Simulation summary

Formula, Symmetry, Theory, Volume [Å³ per atom]
NaCo2O4, P21/m, r2SCAN+U+rVV10, 10.6
RbY7Te20, Cmcm, r2SCAN+rVV10, 32.0